DFT results

Within DFT-PBEsol, Rb$_{2}$Na$_{2}$Cd$_{2}$Te$_{3}$Se (Pm) is found to have an electron band mass of 0.18 m_e.
AlGaTe$_{5}$ (I$\bar{4}$) was studied in DFT-r2SCAN, where its electron band mass equals 0.43 m_e.
ordered MgS$_{0.2}$Te$_{0.8}$ (I$\bar{4}$m2) was studied in DFT-r2SCAN, where its electron band mass equals 0.27 m_e.
RaPo (Fm-3m) was studied in WC, where its electron band mass equals 0.11 m_e.
BaPdO$_{3}$ (C2/m) was studied in MS0 (remark: doubtful), where its electron band mass equals 1.21 m_e.
Within rSCAN, Cs$_{2}$SnBr$_{4}$I$_{2}$ (I4/mmm) is found to have an electron band mass of 0.41 m_e.
Within DFT-r2SCAN, Ba7SrGe4As8 (P1) is found to have an electron band mass of 0.53 m_e.
A two-dimensional (2D) nanosheet of SnSe (P2$_{1}$/m) (number of layers: 1) was studied in r2SCAN+rVV10 (remark: doubtful: the cells may differ in a second way, such as a distortion that only some of them made, so their differences needn't come from the stated change), where its electron band mass equals 0.12 m_e.